Mg2Ga (No. 157), neutral magnesium vacancy (V_Mg) (13-fold site), 54-atom cell, Ga-rich | r²SCAN | defect formation energy 0.76 eV